DFT results

Cu3HfTa3O11 [R-3c] by r2SCAN+U → calculated density 8.44 g/cc, decomposition energy ΔEd (compound minus competing phases) 25 meV/atom
NdAgTi2O6 [Pmc21], titanium-site aluminum by the study of a defect (r2SCAN, against HSE06's band edges) → defect formation enthalpy at mid-gap EF under the growth conditions most favourable to the defect 0.06 eV
Ba2SrGe2O7 [I4/mmm] by HSE06 hybrid DFT → theoretical VBM–CBM gap 3.16 eV
PbCd4Al12S21 [Fmm2] by r2SCAN+rVV10 → formation energy -1.10 eV/atom
Hf8N [P-3m1] by r2SCAN meta-GGA → formation energy -0.48 eV/atom
W3AlSi [P4/nmm] by r2SCAN meta-GGA → compression modulus 241 GPa
Ni6As7 [P-6m2] by r2SCAN meta-GGA → calculated density 7.50 g/cc, decomposition energy ΔEd (compound minus competing phases) 40 meV/atom, cohesive energy Ec 3.95 eV/atom, Fermi-level density of states 0.46 per eV per atom
LiCu5P2S8 [Pm] by DD-r2SCANH with spin-orbit coupling → DD-r2SCANH minimum direct gap minus fundamental gap 0.14 eV